{"compound": "zinc blende GeSn", "method": "GFN1-xTB (tight binding)", "remark": "without LO-TO splitting", "highest optical phonon frequency at Γ [cm-1]": 229}
{"compound": "Mo₄W", "space_group": "I4/m", "system": "(100)-plane biaxial strain: +1.5%", "method": "EAM (force field)", "atomic volume [Å3/atom]": 16.0}